cubic Ta6PtAl [Pm-3, no. 200] / r2SCAN / incompressibility 216 GPa
tetragonal LaCr2SiGeC [P4mm, no. 99] / PBEsol / incompressibility 155 GPa
FePd3Ag [Cmcm] / EAM (force field) / incompressibility 172 GPa
tetragonal CdPbTe2 [P4/mmm, no. 123] / SG4 / incompressibility 50 GPa
monoclinic Ir3Ni3Cu [Cm, no. 8] / SevenNet-l3i5 (machine-learned potential) / incompressibility 257 GPa
rhombohedral Cd3Zn2Se4Te [R3m, no. 160] / PET-OMAD-S+D3(BJ) (machine-learned potential) / incompressibility 56 GPa
Eu2In6Cd [P-3m1] / PBEsol / incompressibility 49 GPa
Nb3Mn5Co3Zn [P3m1] / PET-OMat-S (machine-learned potential) / incompressibility 183 GPa